Calculated properties

| compound | space group | case | theory | remark | result |
|---|---|---|---|---|---|
| monoclinic HfO₂ | P2₁/c, monoclinic | (Nb_Hf + V_O) complex, charge -1, spin 1, on the O site with 4 Hf at a mean 2.20 Å, about C1 symmetry, nucleus: O with 3 Hf at 2.14 to 2.17 Å and 1 Nb at 2.24 Å, 2.24 Å from the atom with the most spin | HSE06 | the sign means little, as η is near 1 | e²qQ/h for ¹⁷O 0.60 MHz; EFG asymmetry parameter η 0.97 |
| alpha-Al₂O₃ | - | (Si_Al + Zn_Al) complex, charge +1, spin 1/2, about C1 symmetry, nucleus: O with 3 Al at 1.87 to 1.95 Å and 1 Zn at 1.92 Å, 3.91 Å from the atom with the most spin | r2SCAN on HSE06 geometries | - | e²qQ/h for ¹⁷O -4.05 MHz; Voronoi spin population of the atom 0.162 electrons |